Calculated properties

Calculations on a substrate-free layer, 1.17 nm thick, parallel to the (10-10) plane of Pt2Al3 [P-3m1] (10 atomic layers, both faces Al-terminated, 300 K, current along [1-210]) with RPBE on rescaled r2SCAN geometries (remark: not checked against measurements) yield a ballistic conductance per width of 5.20 G₀/nm, a ballistic conductance per cross-sectional area of 0.341 ×10¹⁵ S/m², a ratio to the bulk's ballistic conductance per area of 0.720 and a ratio to the bulk's conductivity (at the same constant relaxation time) of 0.720. Calculations on a free-standing 0.49 nm thick (0001) film of Ta2N [P-3m1] (3 atomic layers, both faces Ta-terminated and cut 1.26 Å above the next N layer, 300 K, current along [11-20]) with RPBE on rescaled r2SCAN geometries (remark: not checked against measurements) yield a ballistic conductance per width of 5.57 G₀/nm, a ballistic conductance per cross-sectional area of 0.873 ×10¹⁵ S/m², a ratio to the bulk's ballistic conductance per area of 1.29 and a ratio to the bulk's conductivity (at the same constant relaxation time) of 1.24. With r2SCAN, we obtain for a free-standing 2.27 nm thick (110) film of MoSi2 [I4/mmm] (10 atomic layers, 300 K, current along [1-1-1]) (remark: not checked against measurements) a ballistic conductance per width (Fermi level shifted by -0.2 eV) of 5.14 G₀/nm, a ballistic conductance per width (Fermi level shifted by -0.1 eV) of 5.19 G₀/nm, a ballistic conductance per width (Fermi level shifted by +0.1 eV) of 8.04 G₀/nm and a ballistic conductance per width (Fermi level shifted by +0.2 eV) of 7.45 G₀/nm. With PBEsol on rescaled r2SCAN geometries, we obtain for a substrate-free layer, 2.14 nm thick, parallel to the (001) plane of Ru2Al3 [I4/mmm] (15 atomic layers, both faces Al-terminated and cut 1.26 Å above the next Ru layer, 300 K, current along [110]) (remark: not checked against measurements) a ballistic conductance per width of 13.7 G₀/nm, a ballistic conductance per cross-sectional area of 0.495 ×10¹⁵ S/m², a ratio to the bulk's ballistic conductance per area of 0.957 and a ratio to the bulk's conductivity (at the same constant relaxation time) of 1.04. Calculations on a substrate-free layer, 0.72 nm thick, parallel to the (100) plane of Nb3Al [Pm-3n] (5 atomic layers, both faces Al/Nb-terminated, 300 K, current along the less conductive in-plane <100> axis) with PBEsol on rescaled r2SCAN geometries (remark: not checked against measurements; functionals differ widely on its moments) yield a ballistic conductance per width of 5.20 G₀/nm, a ballistic conductance per cross-sectional area of 0.568 ×10¹⁵ S/m², a ratio to the bulk's ballistic conductance per area of 0.587 and a ratio to the bulk's conductivity (at the same constant relaxation time) of 0.528. Calculations on a substrate-free layer, 2.96 nm thick, parallel to the (110) plane of Rh [Fm-3m] (22 atomic layers, 300 K, current along [1-10]) with r2SCAN (remark: not checked against measurements; magnetic here, unlike the bulk, perhaps spuriously; functionals differ widely on its moments) yield a ballistic conductance per width of 68.0 G₀/nm, a ballistic conductance per cross-sectional area of 1.78 ×10¹⁵ S/m², a ratio to the bulk's ballistic conductance per area of 0.770, a ratio to the bulk's conductivity (at the same constant relaxation time) of 0.650 and a share of the ballistic conductance in the majority spin channel of 55 %. Calculations on a free-standing 1.14 nm thick (10-10) film of Cu2Al3 [P-3m1] (10 atomic layers, both faces Al-terminated, 300 K, current along [0001]) with r2SCAN (remark: not checked against measurements) yield a ballistic conductance per width (Fermi level shifted by -0.2 eV) of 6.78 G₀/nm, a ballistic conductance per width (Fermi level shifted by -0.1 eV) of 5.74 G₀/nm, a ballistic conductance per width (Fermi level shifted by +0.1 eV) of 4.27 G₀/nm and a ballistic conductance per width (Fermi level shifted by +0.2 eV) of 5.17 G₀/nm. With RPBE on rescaled r2SCAN geometries, we obtain for a substrate-free layer, 0.45 nm thick, parallel to the (101) plane of Al3Hf [I4/mmm] (D022 structure, 5 atomic layers, both faces Al-terminated and cut 0.90 Å above the next Al layer, 300 K, current along [010]) (remark: not checked against measurements) a ballistic conductance per width (Fermi level shifted by -0.2 eV) of 3.13 G₀/nm, a ballistic conductance per width (Fermi level shifted by -0.1 eV) of 3.24 G₀/nm, a ballistic conductance per width (Fermi level shifted by +0.1 eV) of 5.36 G₀/nm and a ballistic conductance per width (Fermi level shifted by +0.2 eV) of 5.58 G₀/nm.